First-principles data

Formula & Symmetry & System & Theory & Result \\
\hline
stibnite Sb₂S₃ & Pnma & (100) plane strained biaxially by +0.75% & r2SCAN+D3(BJ) & hole mass (harmonic mean over directions) 0.630 m_e; energy relative to the unstrained cell 0.669 meV/atom; mean in-plane stress, positive in tension 0.627 GPa \\
Ti3InN & Pm-3m & +1% biaxial strain in the (001) plane & HSE06 & calculated band gap 0.0 eV \\
Al₅CuAgRh & P3m1 & - & r2SCAN & density 5.502 g/cm³; mean distance to the nearest neighbour 2.495 Å; lattice constant a 4.254 Å; lattice constant c 7.880 Å; mean distance from the Rh site to its 11 nearest neighbours 2.645 Å \\
Ga₂Al₂CoFe₂ & Fmmm & (001) plane strained biaxially by -1.5% & HSE06 & density of states within about 0.2 eV of the Fermi level 0.174 states/eV per atom \\
MnIr2Ge & Fm-3m & on the lattice of ZnIr2Ge & PBEsol & mean distance to the nearest neighbour 2.612 Å; mean distance from the Mn site to its 8 nearest neighbours 2.612 Å \\
Zn₃CdMg₃O₇ & R3m & (0001) plane strained biaxially by -2.4% & PBEsol & volume 12 Å³/atom \\
Cr3Mo3Si2 & R-3 & at 7.5 GPa & SevenNet-0 (machine-learned potential) & volume 13 Å³/atom \\
SbCl₅ & P6₃/mmc & under an applied pressure of 1 GPa & HSE06+D3 & change in volume -10.43 % \\
HfSnSe4 & P-3m1 & - & PBE0 & calculated band gap 1.8 eV \\
SnGa₂Fe₅ & I4/mmm & - & PBEsol+DMFT & largest lasting moment of a d shell in the paramagnet 2.444 μB; largest instantaneous moment of a d shell 2.683 μB \\
Sn₃Ge₅Te₈ & Cm & - & PET-MAD-S 1.6 (machine-learned potential) & shear modulus (Hill average) 19.38 GPa; Young's modulus (Hill average) 47.05 GPa; Poisson's ratio (Hill average) 0.214; longitudinal speed of sound in a polycrystal 2.967 km/s; transverse speed of sound in a polycrystal 1.790 km/s; elastic Debye temperature 189.9 K \\
AlGaNi₂Mn₂Ti₂ & P4̄m2 & - & PBEsol & volume 12 Å³/atom \\